formula; system; method; remark; Gibbs free energy of the reactant complex relative to the separated reactants at 25 °C [kJ/mol]; G(adduct intermediate) − G(separated reactants) at 25 °C [kJ/mol]; Gibbs free energy of TS2 (Si–C bond cleavage with 2 H transfers) relative to the separated reactants at 25 °C [kJ/mol]; ΔGPC relative to isolated reactants (T = 25 °C) [kJ/mol]
aqueous cleavage of the Si-C bond of Si(OH)3-CH2Cl (a cluster model of a low-k film, as made or after a plasma) by water; in neat water with 3 additional explicit waters, associative route; ωB97M-V/SMD//B3LYP-D4; this method missed its lab check; 7.5; 54.7; 170.8; -86.4